According to r²SCAN on r²SCAN+rVV10 geometries, intact adsorbed EtSH on amorphous Al2O3 with 7.2 F per nm² (coverage 0.90 per nm²) (remark: one small patch, and a learned potential made the glass; the surface is metastable, as it has a lower form; a bond of the surface opens) has a shift of the vacuum level by the adsorbate (relative to the adsorbate-free surface) of -0.84 eV. According to r²SCAN on r²SCAN+rVV10 geometries, the adsorbed product of the step Mg-O-H* + Hf(NMe2)4 → Mg-O-Hf(NMe2)3* + HNMe2 (earlier: MgCp2 binds at O-H and loses Cp as CpH, then H2O replaces the grafted group's Cp with OH, releasing CpH) on (101) face of alpha-cristobalite SiO₂ carrying 4.9 hydroxyls per square nanometre as single silanols (at a coverage of 0.61/nm²) (remark: the product may have lower forms) has a shift of the vacuum level by the adsorbate (relative to the adsorbate-free surface) of -0.81 eV. At the r²SCAN on r²SCAN+rVV10 geometries level, the adsorbed product of the step O-HfCl3* + H2O → O-HfCl2(OH)* + HCl (earlier: HfCl4 binds at O-H and loses Cl as HCl) on hydroxylated monoclinic HfO2(-111), with 2.3 terminal OH and 2.3 bridging OH per nm² (coverage 0.76 per nm²) (remark: the product may have lower forms) shows a shift of the vacuum level by the adsorbate (relative to the adsorbate-free surface) of 0.59 eV. At the r²SCAN on r²SCAN+rVV10 geometries level, intact adsorbed MeOH on OH-terminated amorphous InGaZnO₄ (6.9 OH nm⁻²) (at a coverage of 0.86/nm²) (remark: one small patch, and a learned potential made the glass; the surface is metastable, as it has a lower form; at best metastable, as a reacted form is lower) shows a shift of the vacuum level by the adsorbate (relative to the adsorbate-free surface) of -0.38 eV. At the r²SCAN on r²SCAN+rVV10 geometries level, intact adsorbed AlMe3 on Si(100)-(2×1) with one OH and one H coadsorbed on each dimer in a non-alternating arrangement along the row (at a coverage of 0.85/nm²) (remark: at best metastable, as a reacted form is lower) shows a shift of the vacuum level by the adsorbate (relative to the adsorbate-free surface) of 0.62 eV. At the r²SCAN on r²SCAN+rVV10 geometries level, intact adsorbed BCl3 on non-crystalline Si₃N₄ functionalized with NH₂ at 4.3 groups/nm² and NH at 4.3 groups/nm² (at a coverage of 0.86/nm²) (remark: one small patch, and a learned potential made the glass; the surface is metastable, as it has a lower form) shows a shift of the vacuum level by the adsorbate (relative to the adsorbate-free surface) of 1.49 eV.